Computed values

Q: What does transition-state theory on optB88-vdW//r2SCAN+rVV10 give for the reaction [C4H9S]* + MoO2Cl2 → Cl* + [C4H9S]MoO2Cl at a full inhibitor layer of butanethiol (bound by BuSH + OH* → C4H9S* + H2O; 3.3 per nm²) on amorphous HfO2 with 6.7 OH per nm² (1.19 nm² cell, gas at 10 Pa) (remark: not checked against measurements; from a constrained structure, not a true saddle; in the adsorbed product the ligand only bridges to the surface; one patch of a glass that a learned potential made; the constraint may raise the top; the products lie above the transition state; the separated products may be too high; with estimated vibrations)?
A: The log10 of the net rate per site in s⁻¹, ignoring competing reactions (250 °C) is 4.2, the log10 of the net rate per site in s⁻¹, ignoring competing reactions (400 °C) is 3.7 and the log10 of the net rate per site in s⁻¹, ignoring competing reactions (550 °C) is 3.0.